DFT results

Compound, Space group, System, Functional, Remark, Result, measured
Cu2Hf5S12, No. 166, -, r2SCAN, -, density 5.48 g cm⁻³; E_hull (compound itself excluded from the hull) 28 meV/atom; crystal binding energy relative to isolated atoms 5.41 eV/atom; electronic density of states at the Fermi level N(EF) 0.20 per eV per atom, -
Cu2SO4, No. 70, substitutional N on the O site (N_O), "r²SCAN, against HSE06's band edges", -, "min(ET − EV, EC − ET) for the deepest defect level 1.27 eV; position of the defect's donor level below E_CBM 3.07 eV; dopant acceptor ionisation energy (Ea − Ev) 1.27 eV", -
spinel CdSc2Se4, -, -, HSE06+D3, -, ΔHf -1.6 eV/atom, -
KNa3FeH6, No. 166, -, r2SCAN, -, ΔHf -0.2 eV/atom, -
B1 SrS, -, -, r2SCAN, -, density 3.60 g cm⁻³; E_hull (compound itself excluded from the hull) -381 meV/atom; crystal binding energy relative to isolated atoms 4.84 eV/atom, "density = 3.643 g/cm³, cohesive energy = 212 kcal/mol (0 K)"
Mn(OH)2·2H2O, No. 12, -, r²SCAN+rVV10, -, maximum atomic magnetic moment μ_max 2.49 μB; magnetic polarization J 0.45 T, -
Os2AlSi2, No. 139, -, "a learned potential, on a structure that the potential relaxed and DFT didn't", -, "volume after relaxation with a machine-learning interatomic potential instead of DFT 13.15 A^3/atom; ΔEf with both energy and relaxation from an ML potential instead of DFT -0.354 eV/atom; energy relative to competing phases from a machine-learning potential, on a geometry optimized with the potential but not with DFT 102 meV/atom", -
CHA-SiO2 (3 CF2 bridges), -, -, "PBE perturbation theory for the electronic part and Born charges, with r²SCAN-D4 force constants", -, DC dielectric constant 3.10, -
Ge-doped GaAs (1×10¹³ cm⁻³) under +0.3% strain, -, -, VASP (PBEsol), the next with an even envelope, energy separation to the next level 9.98 meV, -
B(SCC(F)(F)F)3 molecule at a temperature of 350 °C, -, -, our DFT code (PBE-D3), -, reaction energy ΔE on oxide -0.50 eV; log10 of the selectivity ratio in favor of oxide -0.95, -
RbGeBr3, No. 33, -, HSE06, -, theoretical direct band gap 2.52 eV, -
LaRu3Si2, No. 191, (11-21) facet, PBE, -, E_surf 1.6 J m-2, -